compound  symmetry  system  method  result
Bi1 Fe1 La3  R3m  (0001) in-plane biaxial strain of +1%  HSE12s+SOC  density of states within about 0.2 eV of the Fermi energy 0.670 states/eV per atom; strain energy 2.101 meV per atom; mean in-plane stress σ∥ (positive = tensile) 1.024 GPa
C1 Hf1 In1 Ti2  P4/mmm  -  GGA-PBEsol  density of states within about 0.2 eV of the Fermi energy 0.719 states/eV per atom; G_VRH 93.44 GPa; aggregate Young's modulus Y (VRH) 234.0 GPa; elastic modulus C11 300.5 GPa; elastic modulus C12 90.56 GPa; elastic modulus C13 75.52 GPa
Cu1 Nb1 Ta1 W1  P4mm  -  LDA+SOC  density of states within about 0.2 eV of the Fermi energy 0.860 states/eV per atom; Fermi-surface average of vF 3.146 10⁵ m/s
Hf1 Mo2 Si2 Zr1  Cm  -  GGA-PBEsol  density of states within about 0.2 eV of the Fermi energy 0.579 states/eV per atom; G_VRH 105.5 GPa; aggregate Young's modulus Y (VRH) 266.9 GPa; ħω_p (directional average) 2.276 eV; ρ0λ averaged over transport directions 29.89 10⁻¹⁶ Ω m²; polycrystalline Poisson's ratio ν (Hill average) 0.265
C1 N3 Zr4  P2/m  -  GGA-PBEsol  density of states within about 0.2 eV of the Fermi energy 0.289 states/eV per atom; G_VRH 156.2 GPa; aggregate Young's modulus Y (VRH) 388.9 GPa; polycrystalline Poisson's ratio ν (Hill average) 0.245; vL (polycrystal) 7.996 km/s; polycrystalline shear wave velocity 4.647 km/s
Ca2 La1 Rh1 Sr1  P4/mmm  -  LDA  density of states within about 0.2 eV of the Fermi energy 0.840 states/eV per atom
F1 Mn1 Se1  P3m1  -  r2SCAN+SOC  density of states within about 0.2 eV of the Fermi energy 0.325 states/eV per atom; largest single-site spin moment (m_max) 4.132 μ_B; highest atom-resolved orbital moment mL in absolute value 0.012 μ_B
Au3Ag  Pmm2  at 1.5 GPa  r²SCAN  density of states within about 0.2 eV of the Fermi energy 0.309 states/eV per atom; Fermi-surface average of vF 11.07 10⁵ m/s
Sc2 Si1 Te1  R-3m  -  v2-sregTM  density of states within about 0.2 eV of the Fermi energy 0.184 states/eV per atom; Fermi-surface average of vF 5.519 10⁵ m/s
Ti2MoSn  Ama2  -  GGA-PBEsol  density of states within about 0.2 eV of the Fermi energy 1.345 states/eV per atom; G_VRH 38.15 GPa; aggregate Young's modulus Y (VRH) 105.9 GPa; polycrystalline Poisson's ratio ν (Hill average) 0.388; vL (polycrystal) 5.204 km/s; polycrystalline shear wave velocity 2.228 km/s
TiAu4  I4/m  +0.75% uniaxial strain along [100]  r²SCAN  density of states within about 0.2 eV of the Fermi energy 0.643 states/eV per atom; strain energy 0.221 meV per atom; axial stress under uniaxial loading (tensile positive) 0.607 GPa
C1 Hf3 N3 Zr1  Pm-3m  -  LDA  density of states within about 0.2 eV of the Fermi energy 0.281 states/eV per atom
Al1 Ga2 Pd2 Y1  P-3m1  -  r2SCAN-L  density of states within about 0.2 eV of the Fermi energy 0.479 states/eV per atom
In3 Pd2 Rh1  P-3m1  -  r²SCAN  density of states within about 0.2 eV of the Fermi energy 0.442 states/eV per atom
Hf1 Mo1 Pd1 Ti1  P4mm  -  optB88-vdW  density of states within about 0.2 eV of the Fermi energy 0.659 states/eV per atom; Fermi-surface average of vF 3.569 10⁵ m/s
Ca2LaSc  P4mm  -  rMS-RPBEl  density of states within about 0.2 eV of the Fermi energy 1.138 states/eV per atom